1. isolated rhodium adatom supported on monolayer hexagonal BN: PBEsol (remark: the same calculation in r2SCAN+rVV10 missed its lab check on metal adatoms) adsorption energy from the free atom (negative if bound) -1.711 eV
2. isolated Mg adatom on Cl-covered Si(111) (Cl bound 1:1 to the top-layer Si atoms): r2SCAN+rVV10 (remark: this method missed its lab check on metal adatoms; the adatom is metastable, as it's lower once it enters or rearranges the surface) adsorption energy from the free atom (negative if bound) -0.970 eV
3. lone Co adatom on the W-alloyed Cu(111) surface, with W in 25% of top-layer sites: RPBE (remark: the same calculation in r2SCAN+rVV10 missed its lab check on metal adatoms; the adatom is metastable, as it's lower once it enters or rearranges the surface; functionals disagree on its spin; the added element's arrangement is assumed) adsorption energy from the free atom (negative if bound) -3.335 eV
4. isolated Zn adatom on the bare AlN(101̄0) surface: PBEsol (remark: the same calculation in r2SCAN+rVV10 missed its lab check on metal adatoms) adsorption energy from the free atom (negative if bound) -0.967 eV
5. isolated Ti adatom on Au(111): PBEsol (remark: the same calculation in r2SCAN+rVV10 missed its lab check on metal adatoms; the adatom is metastable, as it's lower once it enters or rearranges the surface) adsorption energy from the free atom (negative if bound) -4.306 eV
6. isolated Fe adatom on Ni(100): RPBE (remark: the same calculation in r2SCAN+rVV10 missed its lab check on metal adatoms) adsorption energy from the free atom (negative if bound) -3.837 eV
7. one Al adatom on the Rh(111) surface biaxially compressed by 3%: PBEsol (remark: the same calculation in r2SCAN+rVV10 missed its lab check on metal adatoms) adsorption energy from the free atom (negative if bound) -4.545 eV
8. isolated Sb adatom on Fe(100): r2SCAN+rVV10 (remark: not checked against measurements) adsorption energy from the free atom (negative if bound) -4.615 eV
9. single osmium adatom supported on monolayer ZrS₂ in the 1T phase: HSE06+D3(BJ)//r2SCAN+rVV10 (remark: the same calculation in r2SCAN+rVV10 missed its lab check on metal adatoms) adsorption energy from the free atom (negative if bound) -5.185 eV
10. isolated Pt adatom on Ru(0001) under 1.5% biaxial tensile strain: PBEsol (remark: the same calculation in r2SCAN+rVV10 missed its lab check on metal adatoms) adsorption energy from the free atom (negative if bound) -5.941 eV
11. isolated Re adatom on Ta(110): RPBE (remark: the same calculation in r2SCAN+rVV10 missed its lab check on metal adatoms) adsorption energy from the free atom (negative if bound) -6.339 eV
12. a single Re adatom on monolayer MoS2: PBEsol (remark: the same calculation in r2SCAN+rVV10 missed its lab check on metal adatoms; the adatom is metastable, as it's lower once it enters or rearranges the surface) adsorption energy from the free atom (negative if bound) -2.829 eV